Calculations on the Be$_{Ga}$-Sc$_{Ga}$ complex in wurtzite GaN [P6$_{3}$mc] with HSE yield a net spin moment (charge 0) of 1 μB and a net spin moment (charge -1) of 0 μB.
With HSE, we obtain for the C$_{O}$-In$_{Hf}$ complex in monoclinic HfO$_{2}$ [P2$_{1}$/c] (remark: the host may rearrange around C_O–In_Hf(+2)) a net spin moment (charge +2) of 1 μB.